[DFT (r2SCAN)] Ag₃InGeO₅ [#2]: average volume per atom = 13.6 Å^3/atom
[r²SCAN+rVV10] Al₂NbVTe₆ [#156]: average volume per atom = 28.8 Å^3/atom
[DFT (r2SCAN)] Au₂GaSi₂ [#11]: average volume per atom = 19.4 Å^3/atom
[DFT (r2SCAN)] BaMoO₃ [#194]: average volume per atom = 13.6 Å^3/atom
[DFT (r2SCAN)] Ba₅CAs₂ [#12]: average volume per atom = 47.9 Å^3/atom
[r²SCAN+rVV10] Ni₃GaP₃ [#194]: average volume per atom = 13.3 Å^3/atom
[DFT (r2SCAN)] SrSc₂SiO₆ [#2]: average volume per atom = 13.9 Å^3/atom
[DFT (r2SCAN)] CoRuS4 [P21/c]: average volume per atom = 14.6 Å^3/atom
[DFT (r2SCAN)] Cr₇N [#139]: average volume per atom = 12.1 Å^3/atom
[DFT (r2SCAN)] Zr₃Os₃AlSi₂ [#189]: average volume per atom = 16.2 Å^3/atom
[r²SCAN+rVV10] Na₇AgPd₄Te₈ [#8]: average volume per atom = 26.1 Å^3/atom
[DFT (r2SCAN)] Fe₄AlGeO₈ [#8]: average volume per atom = 10.4 Å^3/atom
[r²SCAN+rVV10] Sc2S5 [P-1]: average volume per atom = 23.0 Å^3/atom
[r²SCAN+U] Y₂Ni₂O₅ [#2]: average volume per atom = 12.3 Å^3/atom
[DFT (r2SCAN)] Co₃Pd₉Te₈ [#155]: average volume per atom = 20.9 Å^3/atom
[rev-vdW-DF2] ClF·HF [#11]: average volume per atom = 15.3 Å^3/atom